Simulation summary

Compound & Symmetry & Case & Theory & Remark & Formation enthalpy [eV per atom] & experiment \\
\hline
mackinawite (FeS) & P4/nmm & sheet, 1 layer & SevenNet-l3i5 (machine-learned potential) & doubtful: it includes the strain energy of another functional's geometry & -0.56 & - \\
MnFe3 & P-6m2 & - & DFT (PBEsol) & - & -0.04 & - \\
ordered Ga$_{0.2}$Al$_{0.8}$P$_{0.2}$Sb$_{0.8}$ & R3m & - & DFT (PBEsol) & - & -0.15 & - \\
HgGeBr$_6$ & - & 2D sheet & PBE+D3 & doubtful: it includes the strain energy of another functional's geometry & -0.55 & - \\
indium(II) telluride & R3m & 2D sheet, 1 layer & PBE+D3(BJ) & - & -0.19 & - \\
Si3C2Ge & I-4m2 & - & DFT (PBEsol) & - & 0.15 & - \\
3C-carborundum & F-43m & - & PET-OMat-S (machine-learned potential) & - & -0.27 & formation enthalpy = -65.3 kJ/mol, or -0.338 eV/atom (cubic, beta, 298.15 K) \\
wolframite-type indium orthoniobate & - & - & DFT (PBE) & - & -2.27 & - \\
Mg4AsBr4Cl & P-6 & - & DFT (LDA) & - & -1.43 & - \\
Rh$_3$Te$_2$ & Cmcm & - & PET-OMat-S (machine-learned potential) & - & -0.27 & - \\
ordered Sn$_{0.75}$Ge$_{0.25}$C & - & 2D sheet & SCAN & doubtful: it includes the strain energy of another functional's geometry & 1.31 & - \\
Cs$_2$CoS$_2$ & Ibam & - & DFT (PBE) & - & -0.78 & - \\
1T-CrTe2 & P-3m1 & - & DFT (LDA) & doubtful: it includes the strain energy of another functional's geometry & -0.04 & - \\
ordered TiNiGe$_{0.25}$Si$_{0.75}$ & Pm & - & PET-OMat-S (machine-learned potential) & - & -0.78 & - \\
TiTaGe2Si2 & C2 & - & DFT (PBEsol) & - & -0.50 & - \\
Ge$_2$NBr & Pmn2$_1$ & 2D sheet, 1 layer & DFT (LDA) & doubtful: it includes the strain energy of another functional's geometry & -0.23 & - \\
AgAuCuSn & P3m1 & - & DFT (PBEsol) & - & 0.06 & - \\
TiNbMo$_2$ & Imm2 & - & DFT (LDA) & - & -0.15 & - \\
ordered W$_{0.5}$Mo$_{0.5}$Se$_{0.75}$S$_{0.25}$Te & - & 2D sheet & PET-OMat-S (machine-learned potential) & - & -0.39 & - \\
LaNbGe$_3$ & P6$_3$/mmc & - & SevenNet-0 (machine-learned potential) & - & -0.67 & - \\
WVO$_4$ & Cmmm & - & DFT (PBE) & - & -2.15 & - \\
Zr$_2$Ti$_2$NbN$_5$ & C2/m & - & MACE-MPA-0 (machine-learned potential) & - & -1.57 & - \\
ordered Hf$_{0.5}$Zr$_{0.5}$S$_2$ & C2/m & - & DFT (LDA) & - & -1.82 & - \\
Ga$_3$Al$_3$AsP$_5$ & Cm & - & DFT (r2SCAN) & - & -0.62 & - \\
GeSb$_2$S$_2$Te$_2$ & R3m & - & optB88-vdW & doubtful: it includes the strain energy of another functional's geometry & -0.25 & - \\
LaGe$_2$TaO$_8$ & I-4m2 & - & SevenNet-l3i5 (machine-learned potential) & - & -2.28 & - \\
CoNiAl$_2$O$_6$ & R3 & - & DFT (PBEsol) & - & -1.99 & - \\
SrAuSi$_3$ & I4mm & - & SevenNet-l3i5 (machine-learned potential) & - & -0.36 & - \\
Ba$_2$SrTi$_3$O$_9$ & Cmmm & - & LAK & doubtful: it includes the strain energy of another functional's geometry & -3.47 & - \\
ordered Sr$_{0.5}$Ca$_{0.5}$TiO$_3$ & Fm-3m & - & DFT (LDA) & - & -3.54 & - \\
NbOSe & P6$_3$mc & - & DFT (PBE) & doubtful: it includes the strain energy of another functional's geometry & -1.43 & - \\
ordered Ge$_{0.5}$Sn$_{2.5}$N$_4$ & Pm & - & PET-OMAD-S (machine-learned potential) & - & 0.16 & - \\